crystal	symmetry	case	theory	remark	result
Hf3 S5 Se3 Ti1	-	neutral Se monovacancy (VSe) (site 3 of 3) in a sheet, 36-atom cell	HISS	doubtful	electron affinity 5.1 eV
Ag2 Cu1 In1 Se4 Ti1	P-42m	-	SCAN	-	electron effective mass 0.71 mₑ
Ag4 Cu3	C2/m	(100) surface plane, 9.4 Å film	TM	-	work function 4.4 eV
O4 Sc1 W1	Cmmm	(010) surface plane, 10.4 Å film	MS-PBEl	-	average DOS within approximately ±0.2 eV of the Fermi level 0.480 states/eV per atom
Pt3 Se5 Te5 V2	Cm	2D slab, 1 layer	HSE06+D3(BJ)	-	largest single-site spin moment (m_max) 1.451 μ_B
Ga1 Hf2 Nb1	-	(110)-cut slab, about 7 Å thick, with Al for the outermost Ga	PBEsol	-	average nearest-neighbor distance 2.847 Å; thickness between the outermost atoms 5.248 Å; substituent–host NN distance in the slab 2.907 Å
Mg3ZnO4	P4/nmm	(100) surface, 4.5 Å film	PBEsol+D3(BJ)	-	electron affinity 3.4 eV
Hf5 N6 Ti1	P2/m	C atom occupying a N lattice site (CN) (site 4 of 4), 1 in 12	r2SCAN+SOC	-	average DOS within approximately ±0.4 eV of the Fermi level 0.319 states/eV per atom
Cu1 O4 S1	-	neutral O monovacancy (VO) (2-fold site) in a sheet, 24-atom cell	PBEsol	doubtful	E_vac − E_VBM 7.1 eV
Al4 Co3 Mn1	P4/mmm	(110) surface plane, 6.0 Å film	PBEsol	-	average DOS within approximately ±0.2 eV of the Fermi level 0.753 states/eV per atom; spin polarization P close to the Fermi level -16.87 %; largest single-site spin moment (m_max) 2.985 μ_B
CrRu6Pd2	Immm	-	PBEsol	-	density 12.01 g/cc; average nearest-neighbor distance 2.589 Å; lattice parameter along the a axis 3.769 Å; lattice parameter b 7.983 Å; c-axis lattice parameter 8.008 Å; average distance from Ru to its 12 nearest neighbors 2.665 Å
Bi1 Cs2 F6	Fm-3m	-	SevenNet-0 (machine-learned potential)	-	aggregate compressional wave velocity V_P 1.747 km s⁻¹; polycrystalline transverse sound velocity 0.881 km s⁻¹; Debye temperature derived from elastic moduli 100.8 K
As4 Ca1 Rh6	P-6m2	-	r2SCAN+SOC	-	average DOS within approximately ±0.4 eV of the Fermi level 0.455 states/eV per atom
Mn2 O7 Ta2	C2/m	(110) surface plane, 10.5 Å film	PBEsol	not the ground state	electron affinity 3.9 eV
ScRhIn5	P4/mmm	-	GAM	-	average DOS within approximately ±0.4 eV of the Fermi level 0.363 states/eV per atom
Se2 Te1 Y2	C2/m	-	PBEsol	-	harmonic mean of the directional hole effective masses 0.315 mₑ